L10 NiPd, (110) surface, 11.3 Å thick film / GGA-PBEsol / electronic DOS in a window of about ±0.2 eV centered on the Fermi energy 1.602 states/eV per atom / spin polarization near EF -74.28 % / maximum site-projected spin moment 0.872 μ_B
WC-type NbN (P-6m2), (11-20) surface, 7.4 Å film / GGA-PBE / electronic DOS in a window of about ±0.2 eV centered on the Fermi energy 0.567 states/eV per atom
tantalum niobium carbide (TaNbC2) (C2/m) / r²SCAN / electronic DOS in a window of about ±0.2 eV centered on the Fermi energy 0.332 states/eV per atom
titanium niobium nitride (Ti2NbN3) (Immm), (010) surface, 8.6 Å thick film / rVV10 / electronic DOS in a window of about ±0.2 eV centered on the Fermi energy 0.576 states/eV per atom
Zr-Ti compound ZrTi2 (P-6m2), (11-20) surface, 9.4 Å thick film / r²SCAN / electronic DOS in a window of about ±0.2 eV centered on the Fermi energy 1.508 states/eV per atom
TaTiRu2 (P4/mmm), (110) surface, 4.4 Å film / GGA-PBE / electronic DOS in a window of about ±0.2 eV centered on the Fermi energy 0.794 states/eV per atom
ScB2, (11-20) film, about 11 Å thick, with Al for the outermost Sc / GGA-PBE / electronic DOS in a window of about ±0.2 eV centered on the Fermi energy 0.263 states/eV per atom
Pt-Cu compound PtCu2 (P21/m), (010) surface, 6.8 Å thick film / r²SCAN / electronic DOS in a window of about ±0.2 eV centered on the Fermi energy 0.458 states/eV per atom
rutile vanadium(IV) oxide / PBE+U (remark: doubtful) / electronic DOS in a window of about ±0.2 eV centered on the Fermi energy 0.630 states/eV per atom
manganese nickel gold antimonide (Mn2NiAuSb2) (R3m) / GGA-PBEsol / electronic DOS in a window of about ±0.2 eV centered on the Fermi energy 0.285 states/eV per atom / spin polarization near EF 24.53 % / maximum site-projected spin moment 3.861 μ_B
Hf3S5Te (Cm) / LDA (remark: doubtful) / electronic DOS in a window of about ±0.2 eV centered on the Fermi energy 0.118 states/eV per atom
B2 CoFe (Pm-3m), (110) surface, 5.9 Å film / GGA-PBE / electronic DOS in a window of about ±0.2 eV centered on the Fermi energy 0.696 states/eV per atom / spin polarization near EF -62.77 % / maximum site-projected spin moment 2.918 μ_B
nickel monosilicide (NiSi), (001) slab, thickness ~8 Å, Al replacing the outermost Si atoms / r²SCAN / electronic DOS in a window of about ±0.2 eV centered on the Fermi energy 0.351 states/eV per atom
niobium(IV) sulfide (NbS2) (R-3m), 2D sheet, 2 layers thick / PBE+D3(BJ) / electronic DOS in a window of about ±0.2 eV centered on the Fermi energy 0.579 states/eV per atom
TiSnSe4 (P2/m), sheet, 2 layers / LDA / electronic DOS in a window of about ±0.2 eV centered on the Fermi energy 0.238 states/eV per atom
GaInNSb (R3m), (11-20) surface, 5.8 Å thick film / LDA (remark: doubtful) / electronic DOS in a window of about ±0.2 eV centered on the Fermi energy 0.145 states/eV per atom
FeCoB2 (Pmn21) / GGA-PBE / electronic DOS in a window of about ±0.2 eV centered on the Fermi energy 0.591 states/eV per atom / spin polarization near EF -65.83 % / maximum site-projected spin moment 1.288 μ_B
rock salt scandium(III) nitride (Fm-3m), (110) surface, 4.7 Å thick film / RPBE / electronic DOS in a window of about ±0.2 eV centered on the Fermi energy 0.260 states/eV per atom
hexagonal close-packed zirconium, (10-11) surface, 4.9 Å thick film / GGA-PBE (remark: doubtful: the cells may differ in a second way, such as a distortion that only some of them made, so their differences needn't come from the stated change) / electronic DOS in a window of about ±0.2 eV centered on the Fermi energy 1.339 states/eV per atom
CuPt-ordered Ga2AsSb / GGA-PBE (remark: doubtful) / electronic DOS in a window of about ±0.2 eV centered on the Fermi energy 0.017 states/eV per atom
NaYAgIn (P4mm), (110) surface, 10.3 Å film / GGA-PBE / electronic DOS in a window of about ±0.2 eV centered on the Fermi energy 0.637 states/eV per atom
Co-Cu-Al compound CoCuAl (F-43m), (110) surface, 7.7 Å thick film / GGA-PBEsol / electronic DOS in a window of about ±0.2 eV centered on the Fermi energy 0.831 states/eV per atom / spin polarization near EF -66.91 % / maximum site-projected spin moment 1.662 μ_B
Bi, (0001) film, about 8 Å thick, with Sn for the outermost Bi / GGA-PBEsol / electronic DOS in a window of about ±0.2 eV centered on the Fermi energy 0.788 states/eV per atom
tungsten digermanide (WGe2) (I4/mmm), (001) surface, 4.1 Å thick film / PW91 / electronic DOS in a window of about ±0.2 eV centered on the Fermi energy 1.253 states/eV per atom